ZrWMo₄N₆ in P3m1, uniaxial strain ε = +1.2% along [1-100] / PET-MAD-S 1.6 (machine-learned potential) / cell volume per atom 10.4 Å³ per atom
BaSrHfTiO6 in F-43m, +2.4% biaxial strain in the (110) plane / PET-OMat-S (machine-learned potential) / cell volume per atom 14.0 Å³ per atom